First-principles data

Calculations on p-type transport in Ba4RbSb3O (I4/mcm, no. 140) with r2SCAN+SOC (remark: The undoped crystal's own electrons and holes change the coefficient by 10 μV/K or more up to 10¹⁸ per cm³ at 900 K, and the second set's often at heavier doping and lower temperature too. Those values hang on the gap, and on giving electrons and holes the same relaxation time. r2SCAN usually makes a gap too narrow. HSE06 gives these bands a gap of 1.51 eV) yield a Seebeck coefficient at 900 K (doping 1e+18 per cm³) of 328 μV/K, a Seebeck coefficient at 900 K (doping 1e+19 per cm³) of 504 μV/K, a Seebeck coefficient at 900 K (doping 1e+20 per cm³) of 313 μV/K and a Seebeck coefficient at 900 K (doping 1e+21 per cm³) of 118 μV/K.
With hybrid DFT (HSE06), we obtain for holes in DyBi2O4Cl (P4/mmm) a Seebeck coefficient at 900 K (doping 1e+18 per cm³) of 733 μV/K, a Seebeck coefficient at 900 K (doping 1e+19 per cm³) of 535 μV/K, a Seebeck coefficient at 900 K (doping 1e+20 per cm³) of 339 μV/K and a Seebeck coefficient at 900 K (doping 1e+21 per cm³) of 164 μV/K.
With hybrid DFT (HSE06), we obtain for conduction electrons in Pt3DyB (P4mm, no. 99) a Seebeck coefficient at 900 K (doping 1e+18 per cm³) of 3 μV/K, a Seebeck coefficient at 900 K (doping 1e+19 per cm³) of 3 μV/K, a Seebeck coefficient at 900 K (doping 1e+20 per cm³) of 2 μV/K and a Seebeck coefficient at 900 K (doping 1e+21 per cm³) of -2 μV/K.
With r2SCAN+SOC, we obtain for electrons in ScPtBi (F-43m) (remark: The undoped crystal's own electrons and holes change the coefficient by 10 μV/K or more up to 10¹⁹ per cm³ at 300 K, up to 10²⁰ at 600 K and up to 10²⁰ at 900 K, and the second set's often at heavier doping and lower temperature too. Those values hang on the gap, and on giving electrons and holes the same relaxation time. HSE06 gives these bands no gap) a Seebeck coefficient at 900 K (doping 1e+18 per cm³) of -7 μV/K, a Seebeck coefficient at 900 K (doping 1e+19 per cm³) of -25 μV/K, a Seebeck coefficient at 900 K (doping 1e+20 per cm³) of -136 μV/K and a Seebeck coefficient at 900 K (doping 1e+21 per cm³) of -128 μV/K.